Simulation summary

Bi$_2$RuTiO$_6$ (space group R$\bar{3}$m), at 4.5 GPa / HSEsol / calculated lowest direct band-gap energy E$_{dir}$ 0.644 eV
CdPb$_3$Se$_2$Te$_2$ (space group R3m) / hybrid DFT (HSE06) / calculated lowest direct band-gap energy E$_{dir}$ 1.122 eV